PBEsol predicts that randomly distributed Al_Re substitutional defects in AlRe$_{2}$ (space group I4/mmm, no. 139) (6.2 defects per 100 lattice sites, i.e. 9% of the Re sublattice) has an RMS atomic displacement from lattice sites of 0.07 angstrom and a largest principal strain against the perfect crystal at equal volume (in any cell, uncertain by up to 2 points) of 2.2 %. PBEsol predicts that randomly distributed N interstitials in Co (cobalt) (space group P6$_{3}$/mmc, no. 194) (3.1 per 100 host sites, ferromagnetic initial configuration) has an RMS atomic displacement from lattice sites of 0.05 angstrom, a largest principal strain against the perfect crystal at equal volume (in any cell, uncertain by up to 2 points) of 0.1 % and an average number of Co neighbors per interstitial atom of 6. PBEsol gives randomly distributed O interstitials in Al (aluminum) (space group Fm$\bar{3}$m, no. 225) (defect-to-lattice-site ratio 5.8:100) an RMS atomic displacement from lattice sites of 0.08 angstrom, a largest principal strain against the perfect crystal at equal volume (in any cell, uncertain by up to 2 points) of 0.5 % and an average number of Al neighbors per interstitial atom of 4. PBEsol predicts that randomly placed Ta vacancies in TaC (space group Fm-3m) (12.0 per 100 lattice sites, or 24% of the Ta sites) (remark: some light atoms bonded to each other) has an RMS atomic displacement from lattice sites of 0.34 angstrom and a largest principal strain against the perfect crystal at equal volume (in any cell, uncertain by up to 2 points) of 0.8 %. PBEsol predicts that randomly distributed H interstitials in Ru (ruthenium) (space group P6$_{3}$/mmc, no. 194) (defect-to-lattice-site ratio 6.2:100) has an RMS atomic displacement from lattice sites of 0.03 angstrom, a largest principal strain against the perfect crystal at equal volume (in any cell, uncertain by up to 2 points) of 0.1 % and an average number of Ru neighbors per interstitial atom of 6. PBEsol predicts that randomly distributed C interstitials in Ir (iridium) (space group Fm$\bar{3}$m, no. 225) (defect-to-lattice-site ratio 5.8:100) has an RMS atomic displacement from lattice sites of 0.07 angstrom, a largest principal strain against the perfect crystal at equal volume (in any cell, uncertain by up to 2 points) of 0.1 % and an average number of Ir neighbors per interstitial atom of 6. PBEsol predicts that randomly distributed H_N substitutional defects in Ta$_{2}$N (ditantalum nitride) (space group P$\bar{3}$m1, no. 164) (12.1 defects per 100 lattice sites, i.e. 36% of the N sublattice) (remark: a cell changed shape, which a film might not allow) has an RMS atomic displacement from lattice sites of 0.17 angstrom and a largest principal strain against the perfect crystal at equal volume (in any cell, uncertain by up to 2 points) of 8.0 %. PBEsol predicts that a random distribution of nitrogen vacancies in W$_{2}$N (ditungsten nitride) (space group I4$_{1}$/amd, no. 141) (3.1 defects per 100 lattice sites, i.e. 9% of the N sublattice) has an RMS atomic displacement from lattice sites of 0.07 angstrom and a largest principal strain against the perfect crystal at equal volume (in any cell, uncertain by up to 2 points) of 1.3 %. PBEsol gives randomly distributed P_Si substitutional defects in NiSi$_{2}$ (nickel disilicide) (space group Fm$\bar{3}$m, no. 225) (2.9 defects per 100 lattice sites, i.e. 4% of the Si sublattice) an RMS atomic displacement from lattice sites of 0.02 angstrom and a largest principal strain against the perfect crystal at equal volume (in any cell, uncertain by up to 2 points) of 0.6 %. PBEsol predicts that randomly distributed H interstitials in RhAl (rhodium aluminide) (space group Pm$\bar{3}$m, no. 221) (defect-to-lattice-site ratio 11.8:100) has an RMS atomic displacement from lattice sites of 0.10 angstrom, a largest principal strain against the perfect crystal at equal volume (in any cell, uncertain by up to 2 points) of 2.6 %, an average number of Al neighbors per interstitial atom of 1.6 and an average number of Rh neighbors per interstitial atom of 2. PBEsol gives randomly placed Al atoms on Ni sites in Ni2Al3 (space group P-3m1) (3.0 per 100 lattice sites, or 8% of the Ni sites) an RMS atomic displacement from lattice sites of 0.09 angstrom and a largest principal strain against the perfect crystal at equal volume (in any cell, uncertain by up to 2 points) of 0.3 %. PBEsol predicts that randomly distributed Al_Ru substitutional defects in Al$_{3}$Ru$_{2}$ (space group I4/mmm, no. 139) (6.0 defects per 100 lattice sites, i.e. 15% of the Ru sublattice) has an RMS atomic displacement from lattice sites of 0.11 angstrom and a largest principal strain against the perfect crystal at equal volume (in any cell, uncertain by up to 2 points) of 0.6 %. PBEsol predicts that randomly distributed Al_Pd substitutional defects in AlPd (space group P2$_{1}$3, no. 198) (6.2 defects per 100 lattice sites, i.e. 12% of the Pd sublattice) has an RMS atomic displacement from lattice sites of 0.11 angstrom and a largest principal strain against the perfect crystal at equal volume (in any cell, uncertain by up to 2 points) of 0.3 %. PBEsol gives randomly distributed Ir_Si substitutional defects in IrSi (iridium monosilicide) (space group Pnma, no. 62) (12.0 defects per 100 lattice sites, i.e. 24% of the Si sublattice) (remark: part may come from the host's own distortion; many defects may have changed form on relaxing; a cell changed shape, which a film might not allow) an RMS atomic displacement from lattice sites of 0.32 angstrom and a largest principal strain against the perfect crystal at equal volume (in any cell, uncertain by up to 2 points) of 8.3 %. PBEsol predicts that randomly distributed O interstitials in TaSi$_{2}$ (tantalum disilicide) (space group P6$_{2}$22, no. 180) (defect-to-lattice-site ratio 3.2:100) (remark: the interstitials may not be on their most stable site) has an RMS atomic displacement from lattice sites of 0.12 angstrom, a largest principal strain against the perfect crystal at equal volume (in any cell, uncertain by up to 2 points) of 0.4 %, an average number of Si neighbors per interstitial atom of 2 and an average number of Ta neighbors per interstitial atom of 0.3. PBEsol predicts that randomly placed O atoms on N sites in TiN (space group Fm-3m) (12.0 per 100 lattice sites, or 24% of the N sites) has an RMS atomic displacement from lattice sites of 0.07 angstrom and a largest principal strain against the perfect crystal at equal volume (in any cell, uncertain by up to 2 points) of 0.1 %.